Computed values

We ran r2SCAN+rVV10 on YInGe$_2$Te$_6$ (No. 146) and found that its formation energy is -0.56 eV per atom.

When AcSbO$_4$ (No. 88) is calculated with r2SCAN meta-GGA, the formation energy is -2.53 eV per atom.

We ran r2SCAN meta-GGA on LiBiS$_2$ (No. 62) and found that its formation energy is -0.84 eV per atom.

When RbBa$_2$YS$_4$ (No. 166) is calculated with r2SCAN meta-GGA, the formation energy is -2.12 eV per atom.

When NaPbLaCl$_6$ (No. 174) is calculated with r2SCAN+rVV10, the formation energy is -2.24 eV per atom.

We ran r2SCAN meta-GGA on LiPt$_2$Cu (No. 166) and found that its formation energy is -0.39 eV per atom.

We ran r2SCAN+rVV10 on KLiBe$_2$F$_6$ (No. 134) and found that its formation energy is -3.34 eV per atom.

We ran r2SCAN meta-GGA on PdAlGe (No. 216) and found that its formation energy is -0.45 eV per atom.

We ran r2SCAN meta-GGA on La$_3$O$_4$Br (No. 8) and found that its formation energy is -3.46 eV per atom.

When Tl2Pd3Se4 (Fmmm) is calculated with r2SCAN+rVV10, the formation energy is -0.42 eV per atom.

When TeO3 (Fd-3m) is calculated with r2SCAN meta-GGA, the formation energy is -0.90 eV per atom. As measured, TeO3 (R-3c) has a formation enthalpy of -348 kJ/mol, or -0.902 eV/atom (298 K).

When Ba$_2$SrIn$_2$O$_6$ (No. 139) is calculated with r2SCAN+rVV10, the formation energy is -2.51 eV per atom.

We ran r2SCAN meta-GGA on FePdP$_6$ (No. 12) and found that its formation energy is -0.38 eV per atom.

When W3NiB3 (Cmcm) is calculated with r2SCAN+rVV10, the formation energy is -0.45 eV per atom.

We ran r2SCAN meta-GGA on Zr$_6$RuAs$_2$ (No. 189) and found that its formation energy is -0.82 eV per atom.

When LuSi (No. 63) is calculated with DFT-LDA, the formation energy is -0.88 eV per atom.

When K$_2$Na$_6$Ni$_3$Ga$_4$ (No. 164) is calculated with r2SCAN meta-GGA, the formation energy is -0.14 eV per atom.

When Ag$_6$S$_5$ (No. 1) is calculated with r2SCAN meta-GGA, the formation energy is 0.03 eV per atom.

When Zr3IrTe3 (P63/m) is calculated with r2SCAN+rVV10, the formation energy is -0.84 eV per atom.

We ran r2SCAN meta-GGA on Pt$_6$ZnGa$_8$Ge$_3$ (No. 115) and found that its formation energy is -0.54 eV per atom.

When NaMgPtH$_6$ (No. 216) is calculated with r2SCAN meta-GGA, the formation energy is -0.24 eV per atom.

When ordered CdTe$_{0.5}$Se$_{0.5}$ (No. 115) is calculated with r2SCAN+rVV10, the formation energy is -0.61 eV per atom.

When LiInSn$_2$Se$_4$ (No. 12) is calculated with r2SCAN+rVV10, the formation energy is -0.69 eV per atom.

We ran r2SCAN meta-GGA on La3PdN (Pnma) and found that its formation energy is -0.97 eV per atom.

We ran r2SCAN+rVV10 on Ta$_2$O$_5$ (No. 12) and found that its formation energy is -3.10 eV per atom. Measurements on Ta2O5 (phase not stated) find a formation enthalpy of -3.09 eV/atom (298 K).

We ran r2SCAN+rVV10 on Li$_2$SiTe$_3$ (No. 36) and found that its formation energy is -0.61 eV per atom.

We ran r2SCAN meta-GGA on La4Ac2O6Te3 (I4/mmm) and found that its formation energy is -3.29 eV per atom.

When BaPtCl$_6$ (No. 166) is calculated with r2SCAN+D3, the formation energy is -1.55 eV per atom. In the lab, BaPtCl6 (phase not stated) shows a formation enthalpy of -284.9 kcal/mol (298 K).

When PdAuBe (No. 99) is calculated with r2SCAN meta-GGA, the formation energy is -0.34 eV per atom.

When Li$_3$AgS$_2$ (No. 72) is calculated with r2SCAN+rVV10, the formation energy is -1.15 eV per atom.

When LiVO$_2$ (No. 141) is calculated with r2SCAN+U, the formation energy is -2.48 eV per atom.

We ran HSE06 hybrid DFT on NaCuSe (No. 129) and found that its formation energy is -0.77 eV per atom.